crystal	system	theory	remark	energy to split into adsorbed clusters of 4 and 2 atoms [eV]
a 6-atom Mn cluster on β-Si3N4(10-10) with 4.5 NH2 and 4.5 NH per nm²	lowest form found, unreacted with the surface	DFT (PBEsol)	the same calculation in r2SCAN+rVV10 missed its lab check; includes a change of depth between the clusters; a cluster changed between flat and heaped in this method; its magnetic state differs between methods; the flat form isn't level	4.83
a 6-atom Mg cluster on bare GaAs(110)	lowest form found, unreacted with the surface	r²SCAN+rVV10	this method missed its lab check; a larger cell may hold a lower, longer shape; the flat form isn't level	0.92
manganese cluster (n = 6) on a bare RuAl(110) substrate	lowest-energy structure found, unreacted with the surface	r²SCAN+rVV10	this method missed its lab check; a larger cell may hold a lower, longer shape; the program warned about an electronic state; the slab's magnetism may be an artefact	0.41